Calculated properties

[WC] BaAl2Te4 in P4/nbm, (101) surface, 10.5 Å film (remark: doubtful: the cells may differ in a second way, such as a distortion that only some of them made, so their differences needn't come from the stated change): E_vac − E_CBM = 3.3 eV